Computed values

Compound & Space group & Case & Theory & Density of states within about 0.4 eV of the Fermi energy [states/eV per atom] \\
\hline
Cs4O5At & I4 & F substituting for O (site 2 of 2), 1 in 15 & MS-PBEl & 0.196 \\
Ta₅Nb₂C₇ & R3̄m & substitutional Cl impurity at the C site (site 3 of 4), 4.76% Cl substitution & TM & 0.326 \\
La2Ir3Ga & R-3m & Pd substituting for Ir, 1 in 12 & HSEsol & 0.400 \\
Sc4Ni2ZnGa & R-3m & - & DFT-HSE06 & 0.519 \\